Simulation summary

With MACE-MPA-0 (machine-learned potential), we obtain for Co3 Rh1 (Pmm2) (+3% strain along [001], no Poisson relaxation) an energy relative to the unstrained cell of 10.14 meV/atom and a uniaxial stress, positive in tension of 8.667 GPa.

Calculations on InGaAlSb3 (P3m1) (+2% uniaxial strain along [1-100], other dimensions held) with PET-MAD-S 1.6+D3(BJ) (machine-learned potential) yield an energy relative to the unstrained cell of 2.978 meV/atom and a uniaxial stress, positive in tension of 1.604 GPa.

Calculations on WZ GaAs (+4.5% shear deformation between [11-20] and [1-100]) with rSCAN yield an energy relative to the unstrained cell of 6.885 meV/atom and a shear stress of 2.135 GPa.

With CHGNet 0.3.0 (machine-learned potential), we obtain for Ce2SnS5 (Pbam) (+1% biaxial strain in the (100) plane) (remark: doubtful: it relaxed to a cell whose proportions differ from the given one's by over 8%) an energy relative to the unstrained cell of 1.007 meV/atom and a mean in-plane stress, positive in tension of 0.719 GPa.

With GFN1-xTB (tight binding), we obtain for wurtzite AlAs (P63mc) (-2.4% uniaxial strain along [11-20]) an energy relative to the unstrained cell of 3.225 meV/atom and a uniaxial stress, positive in tension of -2.047 GPa.

With EAM (force field), we obtain for tetrataenite (NiFe) (+2% uniaxial strain parallel to [001]) an energy relative to the unstrained cell of 1.094 meV/atom and a uniaxial stress, positive in tension of 1.625 GPa.

With GFN1-xTB (tight binding), we obtain for Ge5 Si1 (P3m1) (+2% equibiaxial strain in (0001), other strain components zero) an energy relative to the unstrained cell of 9.251 meV/atom and a mean in-plane stress, positive in tension of 2.914 GPa.

With SevenNet-0 (machine-learned potential), we obtain for Au4 Ru1 (R-3m) ((0001)-plane biaxial strain: +1.5%) an energy relative to the unstrained cell of 4.507 meV/atom and a mean in-plane stress, positive in tension of 2.625 GPa.

Calculations on As1 Ba1 Ca2 P1 (P4mm) ((100)-plane biaxial strain: +0.8%) with PBE yield an energy relative to the unstrained cell of 0.786 meV/atom and a mean in-plane stress, positive in tension of 0.459 GPa.

Calculations on Al6 Co1 Ni1 Ru4 (Cmmm) (+2% equibiaxial strain in (001), other strain components zero) with MACE-MPA-0 (machine-learned potential) yield an energy relative to the unstrained cell of 13.44 meV/atom and a mean in-plane stress, positive in tension of 7.808 GPa.

With SCAN, we obtain for lonsdaleite Ge (+1% uniaxial strain parallel to [11-20]) an energy relative to the unstrained cell of 0.955 meV/atom and a uniaxial stress, positive in tension of 1.338 GPa.

With r²SCAN, we obtain for Bi1 Li1 O6 Sn1 Ti1 (R3) (+0.75% uniaxial strain parallel to [11-20]) an energy relative to the unstrained cell of 0.035 meV/atom and a uniaxial stress, positive in tension of 0.166 GPa.

Calculations on hexagonal Y2O3 (P-3m1) ((11-20)-plane biaxial strain: +1%) with PBEsol yield an energy relative to the unstrained cell of 1.509 meV/atom and a mean in-plane stress, positive in tension of 1.972 GPa.

Calculations on Al2 Nb1 O8 Ta1 (Cm) ((001)-plane biaxial strain: -3%) with PET-MAD-S 1.6+D3(BJ) (machine-learned potential) yield an energy relative to the unstrained cell of 20.42 meV/atom and a mean in-plane stress, positive in tension of -8.932 GPa.

Calculations on La1 O6 Pb2 Ta1 (R-3) (+1.2% shear deformation between [11-20] and [0001]) with PBE yield an energy relative to the unstrained cell of 0.333 meV/atom and a shear stress of 0.562 GPa.

With PET-OMAD-S (machine-learned potential), we obtain for layered perovskite Sr2MoO4 (+3% equibiaxial strain in (001), other strain components zero) an energy relative to the unstrained cell of 25.18 meV/atom and a mean in-plane stress, positive in tension of 8.808 GPa.